| formula | symmetry | functional | result |
|---|---|---|---|
| rhombohedral Co-Au-Zn compound CoAu6Zn12 | R-3m | DFT (r2SCAN) | closest Co–Zn contact distance 2.47 Å; closest Au–Zn contact distance 2.61 Å |
| LaPS4 | I41/acd | r2SCAN+rVV10 | Pugh's ductility index (B/G) 2.12; v_l 4.39 km s⁻¹; transverse sound velocity 2.36 km s⁻¹; mean sound speed 2.64 km s⁻¹; Debye temp. 270 K; κ_ph,min 0.60 W/(m·K) |
| AgF3 | Pnma | DFT (r2SCAN) | calculated band gap 0.61 eV |
| monoclinic RhSbAs | P21/c | DFT (r2SCAN) | band gap pressure coefficient 9.5 meV/GPa; calculated bandgap volume deformation potential α_V -1.23 eV; calculated dE_g^dir/d ln V -2.60 eV; inverse volume compressibility 130 GPa |
| Nb2Rh9Zn | P4/mmm | DFT (r2SCAN) | width of the hyperbolic frequency range 0.00 eV; mean ε2 over 800–2500 nm (interband only, no Drude term) 56 |
| tetragonal indium antimonide (InSb3) | P4/nmm | r2SCAN+rVV10 | ⟨q_Bader⟩(In) 0.48 e; ⟨q_Bader⟩(Sb) -0.16 e |
| monoclinic Pt-Sn-Bi compound Pt2SnBi2 | P21/m | r2SCAN+rVV10 | closest Pt–Sn contact distance 2.66 Å; closest Pt–Bi contact distance 2.73 Å |
| orthorhombic Ba-Zn-Sn compound BaZnSn2 | Cmcm | DFT (r2SCAN) | real permittivity ε′ at 633 nm 3.2; imaginary part of the dielectric function at 633 nm 17 |
| cubic V-Mn compound V3Mn | Pm-3n | DFT (r2SCAN) | number of electrons in occupied 3d states per V atom 4.0; vanadium 3d band centre (filled states only, Fermi level at zero) -1.59 eV; number of electrons in occupied 3d states per Mn atom 5.7; manganese 3d band centre (filled states only, Fermi level at zero) -2.40 eV |
| monoclinic FrTa(PO4)2 | C2/m | DFT (r2SCAN) | E above hull 0.0 meV per atom; crystallographic density D_x 4.73 g/cc; energy of formation including the spin-orbit interaction -2.673 eV per atom |
| orthorhombic ytterbium copper oxide (Yb2Cu2O5) | Pna21 | DFT (r2SCAN) | effective density of states at the valence band edge at 300 K 2.6e+20 cm^-3; energy separation to the next valence band of the same spin 0.00 eV; absolute energy difference between the majority- and minority-spin VBMs 0.51 eV |
| KLi2Sb3S6 | C2/m | r2SCAN shifted to the HSE06 gap | calculated absorption edge offset above E_g 0.78 eV; direct absorption edge (α = 10 μm⁻¹) 2.36 eV; direct absorption coefficient at 589 nm 2.3 per μm; ideal solar cell efficiency for a 0.5 μm thick absorber with direct absorption only 15.8 % |